First-principles data

Mg migration by the vacancy mechanism in IrSi (Pnma) (on Si's site, paired with a vacancy of Si, axes b < a < c) was studied in r²SCAN, where its net atomic charge of Mg from Bader analysis, lowest-energy state equals 1.60 e, its μ(Mg) in the lowest-energy state equals 0 μ_B, its relaxation volume Ω_rel of the lowest-energy state equals 0.3 Å³, its shortest Mg-Ir distance in the lowest-energy state equals 2.57 angstrom and its shortest Mg-Si distance in the lowest-energy state equals 2.67 angstrom.